DFT results

We ran rVV10 on ZrSnSe4 [Imm2] and found that its formation energy is -0.80 eV atom⁻¹.

When SrCaMg4Ag8 [P4/mmm] is calculated with PET-OMat-S (machine-learned potential), the formation energy is -0.26 eV atom⁻¹.

We ran DFT (PBEsol) on TiMn3Co4 [Im-3m] and found that its formation energy is -0.12 eV atom⁻¹.

We ran DFT (PBEsol) on Eu2Ca4Sn5Pb3 [C2] and found that its formation energy is -0.53 eV atom⁻¹.

We ran N12 on Pd7Pb8 [P2/m] (remark: doubtful: it includes the strain energy of another functional's geometry) and found that its formation energy is -0.21 eV atom⁻¹.

When CaPtZnAl2 [I4mm] is calculated with hybrid DFT (HSE06) (remark: doubtful: it includes the strain energy of another functional's geometry), the formation energy is -0.69 eV atom⁻¹.

When Be2Ge2PAs3 [C2] is calculated with DFT (LDA) (remark: doubtful: it includes the strain energy of another functional's geometry), the formation energy is -0.19 eV atom⁻¹.

When Hf3Te [I-4] is calculated with SevenNet-l3i5 (machine-learned potential), the formation energy is -0.40 eV atom⁻¹.

When NiV2Se6 [C2/m] is calculated with rVV10, the formation energy is -0.47 eV atom⁻¹.

We ran MS1 on MgZr2Sn [I4/mmm] (remark: doubtful: it includes the strain energy of another functional's geometry) and found that its formation energy is -0.39 eV atom⁻¹.

We ran r²SCAN+rVV10 on Y3Ru2Ni [P4/mmm] and found that its formation energy is -0.35 eV atom⁻¹.

When Au3TaSe3S [R3m] is calculated with DFT (PBEsol), the formation energy is -0.31 eV atom⁻¹.

We ran MACE-MPA-0 (machine-learned potential) on BaSr2Pb2Nb4O15 [P3m1] and found that its formation energy is -2.68 eV atom⁻¹.

We ran DFT (PBEsol) on Ba4SO3 [Cmce] and found that its formation energy is -2.40 eV atom⁻¹.

When LuCoO3 perovskite [Pnma] is calculated with DFT (r2SCAN), the formation energy is -2.62 eV atom⁻¹.

We ran r²SCAN+rVV10 on V3S2 [I4/mmm] and found that its formation energy is -0.89 eV atom⁻¹.